First-principles data

compound	space group	functional	result	measured
In1 Pd4 Si1	Pnma	GGA-PBEsol	density 10.25 g/cc; energy relative to competing phases 18 meV per atom; DOS at the Fermi level 0.34 per eV per atom	-
X2-LSO	-	r²SCAN	density 7.42 g/cc; energy relative to competing phases -10 meV per atom; atomisation energy per atom 7.06 eV atom⁻¹	density = 7.4 g/cm³ (298 K, Ce-activated)
A15 V3Si	Pm-3n	r²SCAN	density 5.87 g/cc; energy relative to competing phases -38 meV per atom; atomisation energy per atom 5.18 eV atom⁻¹; DOS at the Fermi level 1.21 per eV per atom	density = 5.67 g/cm³ (A15, fast-neutron irradiated, hydrostatic weighing)
Cs4SrSn3Se9	R3	r²SCAN+rVV10	density 4.72 g/cc; energy relative to competing phases -14 meV per atom; atomisation energy per atom 3.50 eV atom⁻¹	-